Crystal  Space group  System  Theory  Calculated height of the onset of absorption above the band gap [eV]  Refractive index at 546 nm  Birefringence at 546 nm
LiTiOF3  Pc  gap: HSE06, wavelength: 546, thickness: 500  an independent-particle absorption spectrum (r2SCAN, shifted to HSE06's gap)  0.00  1.81  0.246